{"compound": "H interstitial (H_i) near the interface, m-ZrO2(001) on a-SiO2", "system": "0.1 Å from interface 1 in a-SiO2, bonded to 1 O for q = +1 and to 1 Si + 1 Zr for q = -1", "method": "hybrid DFT (HSE06)", "remark": "one site in one model; the H stays a proton, with its electrons on the stack's own atoms; a charge may be bound only by the small cell; this method missed its lab check", "effective correlation energy U (charge 0) [eV]": -1.51}
{"compound": "Si(100)-(2×1), with one H on each dimer atom, then modified (H replaced by I: 3.4 per nm²)", "system": "recoil ejection of SiI from the surface, kick along the outward normal to the group SiI as a whole, which has 3 Si-Si bonds to the surface and whose Si lies 2.27 Å below the highest atom, 1.18 nm² cell at 0 K", "method": "RPBE on r2SCAN geometries", "remark": "the same calculation in r2SCAN missed its lab check on differences between elements' cohesive energies", "frozen-atom removal energy (to take neutral SiI far away with every atom frozen) [eV]": 5.61}